Simulation summary

Task: estimate the r²SCAN on HSE06 geometries result for O on C's site next to O on C's site in 4H-SiC (P63mc) (4H polytype, charge -1, spin 1/2, on the hexagonal site of C and the hexagonal site of C, about C1 symmetry, nucleus: Si with 1 O at 1.86 Å and 3 C at 1.92 to 1.94 Å, with the most spin).
Answer: spin density integrated over the atom's Voronoi cell 0.238 electrons

Q: What does HSE give for $\mathrm{Zn_{Si}}$–$\mathrm{Fe_{i}}$ in Si (charge -1, spin 3/2, about C3v symmetry, nucleus: Si with 3 Si at 2.34 to 2.37 Å, 1 Zn at 2.42 Å and 1 Fe at 2.65 Å, 2.65 Å from the atom with the most spin, mean of 3 alike)?
A: The spin density integrated over the atom's Voronoi cell is 0.017 electrons, the N$_s$↑ − N$_s$↓ in the atom's PAW sphere is 0.004 electrons, the net p-electron spin within the atom's projector augmented-wave sphere is 0.005 electrons and the integrated d spin density inside the atomic PAW sphere is 0.001 electrons.